Simulation summary

C interstitial at the asymmetric Σ17 (1 -5 5)/(-7 -1 1) grain boundary in bcc Mo (misorientation 61.9°), site ranked 20 of 64 from the most stable by a learned potential, 0.71 solute atoms per nm²; RPBE (remark: not checked against measurements); segregation energy relative to the most stable bulk Mo site (negative = bound): -1.27 eV